Calculated properties

We ran r2SCAN+rVV10 on a free-standing (112) film of 8 cation layers cut from tetragonal (P42/nmc) ZrO2 (indexed on a 3.6 × 3.6 × 5.2 Å cell, with 3 × (O replaced by NH) on each face per 37 Å² cell) (remark: not checked against measurements) and found that its bond length averaged over cation layer 1 as counted from each of the two surfaces is 2.147 Å, its bond length averaged over cation layer 2 as counted from each of the two surfaces is 2.148 Å, its bond length averaged over cation layer 3 as counted from each of the two surfaces is 2.176 Å and its bond length averaged over cation layer 4 as counted from each of the two surfaces is 2.150 Å.
We ran r2SCAN+rVV10 on a T-phase (P42/nmc) HfO2 (100) film with 8 layers of metal ions and vacuum on both sides (indexed on a 3.6 × 3.6 × 5.2 Å cell, with 1 × (3 O replaced by 2 N) on each face per 37 Å² cell) (remark: not checked against measurements; it may have no barrier to the lower form; only metastable) and found that its bond length averaged over cation layer 1 as counted from each of the two surfaces is 2.048 Å, its bond length averaged over cation layer 2 as counted from each of the two surfaces is 2.113 Å, its bond length averaged over cation layer 3 as counted from each of the two surfaces is 2.176 Å and its bond length averaged over cation layer 4 as counted from each of the two surfaces is 2.147 Å.
When a slab model of the monoclinic Hf0.5Zr0.5O2 (001) surface (P21/c, free-standing, 6 cation layers) (Hf and Zr in alternate planes, with 1 × (O replaced by 2 F) on each face per 27 Å² cell) is calculated with r2SCAN+rVV10 (remark: not checked against measurements), the average bond length in cation layer 1 from the surface with the higher vacuum level is 2.086 Å, the average bond length in cation layer 2 from the surface with the higher vacuum level is 2.135 Å, the average bond length in cation layer 3 from the surface with the higher vacuum level is 2.134 Å, the average bond length in cation layer 4 from the surface with the higher vacuum level is 2.134 Å, the average bond length in cation layer 5 from the surface with the higher vacuum level is 2.134 Å and the average bond length in cation layer 6 from the surface with the higher vacuum level is 2.084 Å.